Simulation summary

2H-WS2 (space group P6_3/mmc), Zr incorporated on the W sublattice, site fraction 1/8 by MACE-MPA-0 (machine-learned potential) (remark: doubtful: it includes the strain energy of another functional's geometry) → substitution energy -0.50 eV
rhombohedral V2Nb2C3 (space group R3m), B incorporated on the C sublattice (site 1 of 3), site fraction 1/12 by r2SCAN-L (remark: doubtful: it includes the strain energy of another functional's geometry) → substitution energy 0.45 eV
AgAl4 (space group I4/mmm), Li substituting for Ag, 1 in 5 by WC (remark: doubtful: it includes the strain energy of another functional's geometry) → substitution energy -0.39 eV
tetragonal SnSi3 (space group P-4m2), As incorporated on the Sn sublattice (site 2 of 2), site fraction 1/6 by DFT-LDA (remark: doubtful: it includes the strain energy of another functional's geometry) → substitution energy 0.04 eV
trigonal Bi2Sb4Se3Te6 (space group P3m1), Pb incorporated on the Bi sublattice (next to 6 Te), site fraction 1/6 by r2SCAN+rVV10 → substitution energy 0.04 eV
Mg4SeTe3 (space group R3m), As substituting for Se, 1 in 4 by HSE06 hybrid DFT (remark: doubtful: it includes the strain energy of another functional's geometry) → substitution energy 2.79 eV
monoclinic Zn4Cd3MgO8 (space group Pm), Ga incorporated on the Cd sublattice (site 3 of 3), site fraction 1/6 by SevenNet-0 (machine-learned potential) → substitution energy -1.72 eV
tetragonal Ga2Ru2YB (space group P4/mmm), Pt incorporated on the Ru sublattice, site fraction 1/8 by DFT (PBEsol) → substitution energy -0.11 eV